{"formula": "P42/nmc-phase HfO2 whose cation sites are 12.5% Y and whose O sites are 3.12% vacant, the vacancies compensating the dopant", "case": "on a (001) polar-phase template at +2% epitaxial strain, in its own energetically favored orientation, one Hf28Y4O62 quasirandom configuration", "xc": "r2SCAN+rVV10", "remark": "the tetragonal cell is distorted, and is tetragonal only on average", "average QTAIM atomic charge of Y [e]": 2.25, "average QTAIM atomic charge of Hf [e]": 2.72, "average QTAIM atomic charge of O [e]": -1.38}